Computed values

hybrid DFT (HSE06) run on Mg2Zn2S3Te (space group P3m1), at 2 GPa finished: lattice constant a = 3.994 Å, lattice constant c = 13.22 Å, density = 3.665 g/cm³, mean distance to the nearest neighbour = 2.417 Å, shortest distance from S to its first shell of neighbours = 2.326 Å, longest distance from S to its first shell of neighbours = 2.431 Å
DFT (r2SCAN) run on V8Pd (space group I4/mmm), at 3 GPa finished: lattice constant a = 8.845 Å, lattice constant c = 3.034 Å, density = 7.190 g/cm³, mean distance to the nearest neighbour = 2.535 Å